V2CO (P63/mmc), +1.2% shear strain between [0001] and [1-100] / PBEsol+DMFT / largest paramagnetic-state d-shell local moment at long times: 0.196 μB / largest unscreened (instantaneous) d-shell local moment: 1.767 μB / mass enhancement factor: 1.335
MnFe3Pd3Ni (Pmm2, no. 25), biaxially strained by +0.8% in the (001) plane / PBEsol+DMFT / largest paramagnetic-state d-shell local moment at long times: 3.808 μB / largest unscreened (instantaneous) d-shell local moment: 3.919 μB
SnMo2Se2Te4 (P3m1, no. 156) / PBEsol+DMFT / largest paramagnetic-state d-shell local moment at long times: 0.052 μB / largest unscreened (instantaneous) d-shell local moment: 1.825 μB / mass enhancement factor: 1.040
NiGe (P63/mmc, no. 194) / PBEsol+DMFT / largest paramagnetic-state d-shell local moment at long times: 0.048 μB / largest unscreened (instantaneous) d-shell local moment: 0.994 μB / mass enhancement factor: 1.178
MnOBr (Pmmn, no. 59) / PBEsol+DMFT / largest paramagnetic-state d-shell local moment at long times: 3.918 μB / largest unscreened (instantaneous) d-shell local moment: 3.998 μB
RuCoCuAl (P4mm, no. 99) / PBEsol+DMFT / largest paramagnetic-state d-shell local moment at long times: 0.506 μB / largest unscreened (instantaneous) d-shell local moment: 1.497 μB / mass enhancement factor: 1.598
WMo2S2Se4 (Cm, no. 8) / PBEsol+DMFT / largest paramagnetic-state d-shell local moment at long times: 0.052 μB / largest unscreened (instantaneous) d-shell local moment: 1.751 μB
MnFe4Co2Ni (I4/mmm, no. 139) / PBEsol+DMFT / largest paramagnetic-state d-shell local moment at long times: 2.313 μB / largest unscreened (instantaneous) d-shell local moment: 2.909 μB
LiCo2IO6 (R3, no. 146) / PBEsol+DMFT / largest paramagnetic-state d-shell local moment at long times: 0.553 μB / largest unscreened (instantaneous) d-shell local moment: 1.193 μB
Ca2PdIr3Ge2P2 (C2, no. 5) / PBEsol+DMFT / largest paramagnetic-state d-shell local moment at long times: 0.026 μB / largest unscreened (instantaneous) d-shell local moment: 0.715 μB / mass enhancement factor: 1.005
Sc3Fe2Ru6Ni (R-3m, no. 166), in the Sc3Fe2Co6Ni lattice / PBEsol+DMFT / largest paramagnetic-state d-shell local moment at long times: 0.873 μB / largest unscreened (instantaneous) d-shell local moment: 1.930 μB / mass enhancement factor: 1.627
ScRhGa (Pnma, no. 62), in the ScRhSi lattice / PBEsol+DMFT / largest paramagnetic-state d-shell local moment at long times: 0.036 μB / largest unscreened (instantaneous) d-shell local moment: 1.175 μB / mass enhancement factor: 1.022
LaNiNb2O7Cl (P4/mmm, no. 123) / PBEsol+DMFT / largest paramagnetic-state d-shell local moment at long times: 1.887 μB / largest unscreened (instantaneous) d-shell local moment: 1.925 μB
CrS (P63/mmc) / PBEsol+DMFT (remark: not the ground state) / largest paramagnetic-state d-shell local moment at long times: 2.853 μB / largest unscreened (instantaneous) d-shell local moment: 3.220 μB
Fe3ZnCd2 (P4/mmm) / PBEsol+DMFT / largest paramagnetic-state d-shell local moment at long times: 2.290 μB / largest unscreened (instantaneous) d-shell local moment: 2.544 μB
Rh2ZnCoBi8 (I4/mmm, no. 139) / PBEsol+DMFT / largest paramagnetic-state d-shell local moment at long times: 0.293 μB / largest unscreened (instantaneous) d-shell local moment: 1.421 μB / mass enhancement factor: 1.180